| Compound | System | Functional | Remark | Infrared intensity (per cell, field normal to the surface) [km/mol] |
|---|---|---|---|---|
| OH-terminated amorphous SiO2 (4.1 OH nm⁻²) | band of the O-H stretch of hydrogen-bonded OH bonded to Si (one mode per cell) at the reacting site after the step O-H* + SiMe3Cl → O-SiMe2Cl* + CH4, cell area 1.5 nm² | PBEsol | not checked against measurements; one small patch, and a learned potential made the glass; the product may have lower forms | 76 |
| otherwise H-terminated Si(001)-2×1 | band of the antisymmetric Ge-H stretch of GeH3 bonded to Ge (2 modes per cell) at the reacting site after the step Ge2H6(g) → Ge2H5* + H* (at the two atoms of one dimer (bare Si and bare Si)), cell area 2.4 nm² | PBEsol | not checked against measurements; the product may have lower forms | 77 |